Calculated properties

According to PBE0-D3(BJ) on r2SCAN+rVV10 geometries, one Ne atom in a-Al3O3N (at one cell's bottleneck, in a ring of 5 Al, 1 N and 4 O atoms, centred 1.61 Å from the nearest atom of the undisturbed glass, closest contact Ne to O 2.12 Å) (remark: not checked against measurements; a learned potential made the glass) has an ETS − E_gas for permeation (TS: highest point of the easiest path through the glass, gas: free-gas reference state) of 3.09 eV and a percolation barrier for diffusion through the glass, measured from the deepest site of 2.84 eV.

According to HSE06 on r2SCAN geometries, an O atom (bonded to 1 In and 3 Ga; 2.31 Å from the defect) at an O vacancy (charge +2; the missing O was bonded to 1 In and 2 Ga; nearest metals Ga at 2.1 Å, Ga at 2.3 Å, In at 2.4 Å, Ga at 3.1 Å and Ga at 3.2 Å) in amorphous oxide of In and Ga in the atomic ratio 1:5 (remark: such values missed their lab check; a learned potential made the glass; includes a lasting rearrangement of the glass) has a C_Q(¹⁷O) of 4.57 MHz.

According to PBEsol on HSE06 geometries, a Re atom occupying a Si lattice site in alpha-quartz silica (charge 0, spin 1/2, about C2 symmetry, nucleus: Si with 4 O at 1.60 to 1.63 Å, 3.13 Å from the atom with the most spin, mean of 2 alike) has a Voronoi spin population of the atom of 0.006 electrons.

According to DD-r2SCAN, the complex formed by a C atom occupying an O lattice site and a Sn atom occupying a Ga lattice site in monoclinic gallium oxide (lowest-energy structure taken separately for each charge) (remark: not checked against measurements) has a lowest principal elastic dipole moment at charge -1 and EF = Ev (positive sign: defect expands the lattice) of 17.2 eV, an intermediate principal component of the defect elastic dipole in charge state -1, Fermi energy at the valence-band maximum, positive for a defect that expands the host of 20.2 eV and a P1 in the -1 charge state for EF = Ev (elastic dipole principal values ordered P1 ≥ P2 ≥ P3, positive for dilatation of the crystal) of 21.8 eV.

At the r2SCAN+rVV10 level, a Ga atom (bonded to 3 C, and to O of the surface) of intact adsorbed GaMe3 on hydroxylated (001) face of anatase-phase TiO2 bearing 4.7 terminal OH groups per square nanometer (adsorbate coverage of 0.78 per nm²) (remark: the real surface's full reconstruction is left out) shows a gallium–carbon bond length of 1.98 Å, a Ga–O bond length to the surface of 2.13 Å and a Δz above the uppermost heavy atom of the adsorbate-free surface of 2.0 Å.

According to r2SCAN+rVV10//rev-vdW-DF2, the reaction 2 Ni(EtCp)2(g) + 3/2 [AlCl3]2(g) + 5/2 H2(g) → Ni2Al3(s) + 4 cyclo[C(CHCH3)CHCHCHCH](g) + 9 HCl(g) (remark: this method missed its lab check, putting depositions too far uphill) has a ΔEel for the reaction of 12.50 eV, a Gibbs free energy of reaction at 200 °C and 1 bar partial pressure of each gas of 6.99 eV, a Gibbs free energy of reaction at 300 °C and 1 bar partial pressure of each gas of 5.98 eV and a Gibbs free energy of reaction at 400 °C and 1 bar partial pressure of each gas of 4.96 eV.

According to r2SCAN+rVV10//rev-vdW-DF2, Al(CH3)Cl2 adsorbed on Al-terminated NiAl(100) (remark: the same calculation in rev-vdW-DF2 missed its lab check) has a binding energy to the surface (negative if bound) of -2.75 eV and a reaction energy to form it from solid aluminum and gaseous CH4, HCl and H2 of -4.30 eV.

According to PBEsol, the band of the bend of CH bonded to two C and Ru (mixed with the C-C stretch of CH bonded to two C and Ru; the 3rd highest in wavenumber of 5 such; 3 modes per cell) at the reacting site after the step Si-H* + Ru(EtCp)(dmpd) → Si-Ru(EtCp)* + Hdmpd (dmpd = 2,4-dimethylpentadienyl) on Si(100)-(2×1), with one H on each dimer atom (1.2 nm² cell) (remark: not checked against measurements; the product may have lower forms) has an IR intensity per cell with the field normal to the surface of 17 km/mol.

At the r2SCAN ΔSCF on r2SCAN+rVV10 geometries level, a Ge atom (in Cl3Ge; bonded to 3 Cl, and to 3 O of the surface) of reacted GeCl4 (split into Cl3Ge (on Hf and O) and Cl (on Hf)) on hydroxylated monoclinic HfO2(-111) surface (2.3 terminal OH/nm², 2.3 bridging OH/nm²) (adsorbate coverage of 0.76 per nm²) (remark: its lab check passed, but had no case like this; a 3p hole stands in for the 3d one; other products may be lower) shows a binding energy Eb of the germanium 3d5/2 level with respect to the vacuum level of the surface without adsorbates (calibrated to one measured line) of 36.81 eV.

According to HSE06, a Tc atom occupying an Al lattice site in w-aluminum nitride (charge +1, spin 1/2, about Cs symmetry, nucleus: Al with 4 N at 1.87 to 1.91 Å, 3.16 Å from the atom with the most spin, mean of 2 alike) (remark: the isotropic part lacks core polarization) has a ²⁷Al isotropic hyperfine coupling constant of 15.5 MHz and a ²⁷Al dipolar hyperfine coupling b (A∥ = a_iso + 2b) of 1.72 MHz.

At the r2SCAN + T-matrix level, a Cl atom occupying a C lattice site in 4H-silicon carbide (space group P6_3mc) (polytype 4H, hexagonal C lattice position, uncharged, paramagnetic with 1 unpaired e⁻) (remark: not checked against measurements; leaves out scattering by the defect's spin or reorientation) shows a lowest-lying phonon scattering resonance frequency, phase-shift derived, sharp or broad of 6.7 THz.

According to r2SCAN, a Ga atom (bonded to 4 O; 3.69 Å from the defect) at an O vacancy (charge 0; the missing O was bonded to 2 In and 2 Zn; nearest metals Zn at 1.8 Å, In at 1.9 Å, Zn at 2.1 Å, In at 2.4 Å and Ga at 3.4 Å) in a-In–Ga–Zn–O with cation ratio In:Ga:Zn = 4:2:3 (remark: not checked against measurements; a learned potential made the glass; with the core hole its sign may differ) has an initial-state contribution to the Ga 1s binding energy shift from the average over Ga atoms in the defect-free film of -0.47 eV and a defect-induced initial-state shift in the Ga 1s binding energy of the same atom of 0.15 eV.

At the RPBE on r2SCAN+rVV10 geometries level, a shorted capacitor of wurtzite Al0.67Sc0.33N (0001) on Mo(110) and under Ru(0001) (8 cation planes thick, ordered alloy with zigzag chains of the rarer cation, bcc Mo and hcp Ru strained to fit the film, abrupt single-domain model) (remark: not checked against measurements; such voltages were far off in lab checks, mostly with the wrong sign) shows a built-in bias Vbi (TE minus BE electron barrier, D = 0) of 0.33 V.

At the optB88-vdW on rev-vdW-DF2 geometries level, an ordered monolayer of the thiol C11H25NS (R-SH → RS* + ½ H2, R = 11-aminoundecyl) on unmodified nickel (111) (Γ = 3.85 molecules nm⁻², 1/cell) (remark: not checked against measurements; noisy by about 0.05 eV) shows a bare-surface work function Φ0 of 5.39 eV.

According to optB88-vdW//rev-vdW-DF2, the reaction Si2H6* → 2 SiH3* on Mo(321) precovered with 7.2 Cl per nm² (1.11 nm² cell) (remark: the same calculation in rev-vdW-DF2 missed its lab check on clean surfaces' barriers; the layer rearranges into a higher form than its reference, and a lower one may exist; an adsorbed state may be short-lived; it may split as it lands; only an estimate, as no saddle converged) has an energy barrier for the surface reaction from the adsorbed initial state of 0.30 eV.

According to PBEsol on HSE06 geometries, Ge on C's site next to O on C's site in C (space group Fd-3m) (charge +1, spin 1/2, about Cs symmetry, nucleus: Ge with 1 O at 1.77 Å and 3 C at 1.77 to 1.78 Å, part of the defect, 2.73 Å from the atom with the most spin) (remark: the isotropic part lacks core polarization) has a ⁷³Ge Fermi contact hyperfine interaction of 0.62 MHz and a ⁷³Ge anisotropic hf coupling A_aniso (A∥ = A_iso + 2A_aniso) of -0.61 MHz.

According to rev-vdW-DF2, CH3OH* + F* → CH3O* + HF* on Ir(211) (12.8 F/nm² precoverage) (in-plane cell area 1.09 nm²) (remark: this method missed its lab check on clean surfaces' barriers; the layer rearranges into a higher form than its reference, and a lower one may exist; the top lies below the separated reactants or products) has an Ea relative to separately adsorbed reactants of 0.64 eV.

According to DD-PBE0 on HSE06 geometries, a Pt atom occupying a Ga lattice site in cubic gallium arsenide (charge +1, spin 1, about Cs symmetry, nucleus: Ga with 4 As at 2.44 to 2.47 Å, 4.04 Å from the atom with the most spin, mean of 3 alike) (remark: the ground state is unsure; sensitive to the k-mesh) has a Voronoi spin population of the atom of 0.027 electrons.

According to r2SCAN on HSE06 geometries, C on N's site next to a vacancy of B in BN (space group F-43m) (charge -1, spin 1/2, about Cs symmetry, nucleus: N with 3 B at 1.50 to 1.52 Å, with the most spin, mean of 2 alike) (remark: in a test radical the isotropic part was over 25% off the all-electron value) has a ¹⁴N isotropic hyperfine coupling constant of 50.5 MHz and a dipolar hyperfine coupling T of ¹⁴N (A∥ = A_iso + 2T) of 22.6 MHz.

At the optB86b-vdW level, bilayer H-WTe2 at 0° twist with one layer sliding from the AbA BcB to the AbA CaC configuration (stacking order: bottom → top, anions: uppercase) (remark: not checked against measurements; sensitive to the choice of valence shells) shows an interlayer BE of 24.51 meV Å⁻², an E_barrier for interlayer sliding of 21.11 meV per unit cell, a barrier height per unit area along the sliding path of 1.960 meV Å⁻² and a max. interlayer shear stress of 488 MPa.

According to r2SCAN with semicore states, an O atom (bonded to 1 In and 2 Ga at 1.81 to 2.38 Å) in a-In–Ga–Zn–O with cation ratio In:Ga:Zn = 1:4:1 (defect-free quenched configuration #8) (remark: such values missed their lab check; a learned potential made the glass) has a C_Q(¹⁷O) of 4.28 MHz.

According to binary-encounter-Bethe (BEB) theory on G0W0 levels//ωB97X-D3(BJ), gaseous TaO2I (name: iododioxotantalum) (remark: not checked against measurements) has a rate coefficient for ionization by electron impact (Maxwell–Boltzmann distribution, k_BT_e = 2 eV) of 3.8e-16 m³/s, a rate coefficient for ionization by electron impact (Maxwell–Boltzmann distribution, k_BT_e = 3 eV) of 3.2e-15 m³/s, a rate coefficient for ionization by electron impact (Maxwell–Boltzmann distribution, k_BT_e = 5 eV) of 2e-14 m³/s and a rate coefficient for ionization by electron impact (Maxwell–Boltzmann distribution, k_BT_e = 10 eV) of 9.8e-14 m³/s.

At the LAK with a full core hole on r2SCAN geometries level, an O atom (of a hydroxyl; neighbours Ga at 1.92 Å (which has 4 O), In at 2.17 Å (6 O), In at 2.46 Å (6 O); H at 0.998 Å; 1.0 Å from the defect) at interstitial H (charge +1; as a hydroxyl; nearest metals Ga at 2.5 Å, In at 2.6 Å, Ga at 2.6 Å, In at 2.7 Å and In at 2.8 Å) in a-In–Ga–Zn–O with cation ratio In:Ga:Zn = 3:2:1 (1 eV smearing, energy calibration from the experimental ZnO peak position) (remark: not checked against measurements; a learned potential made the glass) shows an O K-edge peak absorption cross section (single peak) of 1.46 Mb.

At the PBEsol level, ruthenium (space group Fm-3m) (pure shear stress on the (110) plane in the [1-10] direction) (remark: not checked against measurements; in r2SCAN an instability sets in before the peak) shows a γ_eng at τ_peak of 26.3 %.